{"formula": "cubic CoSi2", "sg": "Fm-3m", "case": "Sn randomly substituted for Si, defect-to-lattice-site ratio 12.1:100, corresponding to 18% of the silicon positions", "xc": "r2SCAN on PBEsol geometries", "electronic density of states at the Fermi energy, N(EF) [states/(eV atom)]": 0.34}
{"formula": "cubic Cu", "sg": "Fm-3m", "case": "Ru randomly substituted for Cu, 5.8 for every 100 atomic sites of the perfect crystal", "xc": "r2SCAN on PBEsol geometries", "electronic density of states at the Fermi energy, N(EF) [states/(eV atom)]": 0.36}
{"formula": "cubic AlSc", "sg": "Pm-3m", "case": "freestanding (110) thin film (t = 0.95 nm), 4-layer slab", "xc": "DFT-r2SCAN", "electronic density of states at the Fermi energy, N(EF) [states/(eV atom)]": 0.531}
{"formula": "cubic AlRu", "sg": "Pm-3m", "case": "random distribution of interstitial boron, 2.8 for every 100 atomic sites of the perfect crystal", "xc": "LDA on PBEsol geometries", "electronic density of states at the Fermi energy, N(EF) [states/(eV atom)]": 0.72}